At the MACE-MPA-0 (machine-learned potential) level, ZrTi2NbSi8 [Pmm2, no. 25] shows a lowest Γ-point phonon frequency excluding acoustic modes (imaginary reported as negative) of 80.59 1/cm.
At the PET-OMat-S (machine-learned potential) level, CoSn2 [I4/mcm] shows a lowest Γ-point phonon frequency excluding acoustic modes (imaginary reported as negative) of 96.14 1/cm.
According to PBE+D3(BJ), ReMoS4 [P-6m2, no. 187] has a lowest Γ-point phonon frequency excluding acoustic modes (imaginary reported as negative) of 36.39 1/cm.
At the PBEsol level, Y2PtZn [P4/mmm, no. 123] ((001) in-plane biaxial strain of +0.5%) shows a lowest Γ-point phonon frequency excluding acoustic modes (imaginary reported as negative) of 84.26 1/cm.
According to r2SCAN, Ga3AlN4 [P3m1, no. 156] ((0001) in-plane biaxial strain of +2%) has a lowest Γ-point phonon frequency excluding acoustic modes (imaginary reported as negative) of 113.0 1/cm.
According to r2SCAN, theta-TaN [P-6m2] has a lowest Γ-point phonon frequency excluding acoustic modes (imaginary reported as negative) of 530.5 1/cm.
At the PBE+D3(BJ) level, MoSSe [P-6m2] (+4.5% shear strain between [11-20] and [1-100]) shows a lowest Γ-point phonon frequency excluding acoustic modes (imaginary reported as negative) of 31.94 1/cm.
According to PBEsol, a 2D slab of MoSe2 (biaxially strained in plane by +2%) has a lowest Γ-point phonon frequency excluding acoustic modes (imaginary reported as negative) of 165.7 1/cm.
According to MACE-MPA-0 (machine-learned potential), MgY2Te4 [P-6m2, no. 187] ((0001) in-plane biaxial strain of +2%) has a lowest Γ-point phonon frequency excluding acoustic modes (imaginary reported as negative) of 35.83 1/cm.
At the MACE-MPA-0 (machine-learned potential) level, ScInN2 [R-3m] (+1% biaxial strain in the (0001) plane) shows a lowest Γ-point phonon frequency excluding acoustic modes (imaginary reported as negative) of 85.96 1/cm.
At the MACE-MPA-0 (machine-learned potential) level, SrCaScIrO6 [F-43m, no. 216] shows a lowest Γ-point phonon frequency excluding acoustic modes (imaginary reported as negative) of -175.9 1/cm.
According to CHGNet 0.3.0 (machine-learned potential), TaBi2VO10 [Amm2, no. 38] has a lowest Γ-point phonon frequency excluding acoustic modes (imaginary reported as negative) of -244.8 1/cm.
According to PBE, NbCrN [P4/nmm, no. 129] ((001) in-plane biaxial strain of -1%) has a lowest Γ-point phonon frequency excluding acoustic modes (imaginary reported as negative) of 137.7 1/cm.
According to SevenNet-l3i5 (machine-learned potential), Fe3NiSb4 [P2/m] has a lowest Γ-point phonon frequency excluding acoustic modes (imaginary reported as negative) of 39.83 1/cm.
At the MEAM (force field) level, Fe3Co4Ni5 [P2/m, no. 10] shows a lowest Γ-point phonon frequency excluding acoustic modes (imaginary reported as negative) of 108.8 1/cm.
According to PBE+D3(BJ), Al4TeSeS2 [P3m1, no. 156] ((0001) in-plane biaxial strain of +1.5%) has a lowest Γ-point phonon frequency excluding acoustic modes (imaginary reported as negative) of 25.72 1/cm.
At the PET-OMAD-S (machine-learned potential) level, ZrGeO4 [I-4m2, no. 119] shows a lowest Γ-point phonon frequency excluding acoustic modes (imaginary reported as negative) of 151.4 1/cm.
At the MACE-MPA-0 (machine-learned potential) level, NaScMn4As4 [C2/m] shows a lowest Γ-point phonon frequency excluding acoustic modes (imaginary reported as negative) of -47.47 1/cm.
At the MACE-MPA-0+D3(BJ) (machine-learned potential) level, AgCuSe [Cmcm, no. 63] (applied [001]–[100] shear of +3.6%) shows a lowest Γ-point phonon frequency excluding acoustic modes (imaginary reported as negative) of 36.87 1/cm.
At the r2SCAN level, LiYTe2 [R3m] shows a lowest Γ-point phonon frequency excluding acoustic modes (imaginary reported as negative) of 25.32 1/cm.
At the MACE-MPA-0 (machine-learned potential) level, Nb2RuFe [P4/mmm, no. 123] shows a lowest Γ-point phonon frequency excluding acoustic modes (imaginary reported as negative) of 100.5 1/cm.
At the PBEsol level, LaYAl2O6 [P4/mmm, no. 123] (uniaxially strained by +0.8% along [001]) shows a lowest Γ-point phonon frequency excluding acoustic modes (imaginary reported as negative) of -165.3 1/cm.
At the PET-OMAD-S (machine-learned potential) level, CaGa2As2 [R-3m, no. 166] (uniaxially strained by +2% along [11-20]) shows a lowest Γ-point phonon frequency excluding acoustic modes (imaginary reported as negative) of 69.44 1/cm.
At the PBE level, WMoO6 [P4/mmm, no. 123] (pressurized to 3 GPa) shows a lowest Γ-point phonon frequency excluding acoustic modes (imaginary reported as negative) of -402.9 1/cm.